First-principles data

Compound	Case	Functional	Remark	Binding energy E<sub>b</sub> of the zirconium 3d5/2 level with respect to the vacuum level of the surface without adsorbates (calibrated to one measured line) [eV]
(001)-oriented monoclinic ZrO<sub>2</sub> after surface hydroxylation (7.5 × 10¹⁴ OH/cm² in bridging sites)	surface Zr atom (bonded to 6 O, and to N of the adsorbate; 1.1 Å below the adsorbate-free surface's top heavy atom) beside the adsorbed product of the step O-H* + Ta(NMe2)5 → O-Ta(NMe2)4* + HNMe2, 0.93 nm⁻² coverage	PBEsol ΔSCF on r²SCAN+rVV10 geometries	its lab check passed, but had no case like this; its calibration, in a metal, may not carry over; the product may have lower forms; less sure for a transition metal in a compound	186.23